{"compound": "Ca4Fe9O17", "space_group": "P1", "method": "r²SCAN+U", "elastic stiffness constant C24 [GPa]": 0.1, "elastic stiffness constant C25 [GPa]": -0.2, "elastic stiffness constant C26 [GPa]": -0.1, "elastic stiffness constant C34 [GPa]": -0.8, "elastic stiffness constant C35 [GPa]": -0.9, "elastic stiffness constant C36 [GPa]": 0.3}
{"compound": "Fe5CoGe6", "space_group": "P2/m", "method": "r²SCAN", "Fe-3d N(EF) per eV per Fe atom": 0.63, "Co-3d N(EF) per eV per Co atom": 0.70, "Ge-4s N(EF) per eV per Ge atom": 0.027, "Ge-4p N(EF) per eV per Ge atom": 0.21}
{"compound": "radium carbonate", "space_group": "Pnma", "method": "r²SCAN shifted to the HSE06 gap", "refractive index along the a axis at 589 nm": 1.57, "refractive index nb at 589 nm": 1.71, "nc(589 nm)": 1.71}
{"compound": "NaLiWS4", "space_group": "Cmcm", "method": "r²SCAN+rVV10", "splitting of the top two valence bands [eV]": 0.24}
{"compound": "Cs2Ag2Cl5", "space_group": "P4/mmm", "method": "r²SCAN+rVV10", "visible transmittance T_vis at a film thickness of 10 nm [%]": 93, "hyperbolic bandwidth [eV]": 1.09, "absorptive part ε2 of the interband dielectric function averaged from 800 to 2500 nm": 1.7}
{"compound": "TmFe6Ge6", "space_group": "Immm", "method": "r²SCAN", "number of electrons in occupied 4p states per Ge atom": 3.0, "centroid of the occupied Ge 4p PDOS (EF = 0) [eV]": -4.15}
{"compound": "matlockite-type barium hydride chloride", "method": "r²SCAN", "bulk modulus [GPa]": 36}
{"compound": "SrAg(CO3)2", "space_group": "C2/c", "method": "r²SCAN", "bandgap pressure coefficient αP [meV/GPa]": -38.7, "computed band gap volume deformation potential [eV]": 1.55, "computed slope of the minimum direct gap vs. ln(V/V0) [eV]": 0.91, "normalized volume derivative of the magnetic moment, (V/M)(dM/dV)": 1.35, "K [GPa]": 40.2}
{"compound": "RuSb2Te", "space_group": "Immm", "method": "r²SCAN+rVV10", "CIELAB lightness": 76, "a* value": 0.00, "CIELAB yellow-blue coordinate b*": -1, "chroma C*": 1}
{"compound": "Zr2Te2Se", "space_group": "P-3m1", "method": "r²SCAN+rVV10", "shortest Zr–Se bond length [Å]": 2.71, "shortest Zr–Te bond length [Å]": 2.91}
{"compound": "LaCuSnSeS2", "space_group": "Cmcm", "system": "119Sn Mössbauer parameters", "method": "r²SCAN", "isomer shift (IS) at the Sn site relative to CaSnO3 or SnO2 [mm/s]": 4.01, "tin quadrupole splitting Δ [mm/s]": 0.28, "electric field gradient Vzz at Sn [×10²¹ V/m²]": 2.89, "asymmetry parameter of the electric field gradient at Sn": 0.98}
{"compound": "MnNiP4", "space_group": "P2/m", "method": "r²SCAN", "elastic stiffness constant C44 [GPa]": 98.0, "elastic stiffness constant C55 [GPa]": 178, "elastic stiffness constant C66 [GPa]": 176, "elastic stiffness constant C15 [GPa]": 1.3, "elastic stiffness constant C25 [GPa]": -13.1, "elastic stiffness constant C35 [GPa]": -1.1}
{"compound": "ErCuIn", "space_group": "P-62m", "method": "r²SCAN", "number of electrons in occupied 5d states per Er atom": 2.2, "centroid of the occupied Er 5d PDOS (EF = 0) [eV]": -2.21, "number of electrons in occupied 3d states per Cu atom": 9.7, "centroid of the occupied Cu 3d PDOS (EF = 0) [eV]": -3.36, "number of electrons in occupied 5s states per In atom": 1.1, "centroid of the occupied In 5s PDOS (EF = 0) [eV]": -6.00}
{"compound": "LaPdSb", "space_group": "P6_3/mmc", "method": "r²SCAN+rVV10", "bulk modulus [GPa]": 89}
{"compound": "Y2RuCu", "space_group": "P4/mmm", "method": "r²SCAN", "electric field gradient Vzz at Cu [×10²¹ V/m²]": -1.13, "asymmetry parameter of the electric field gradient at Cu": 0.00, "magnitude of e²qQ/h at the Cu site [MHz]": 6.03, "max. NQR freq. (Cu) [MHz]": 3.02}
{"compound": "Cu3SeS", "space_group": "Ama2", "method": "r²SCAN", "ΔHf [eV/atom]": -0.1}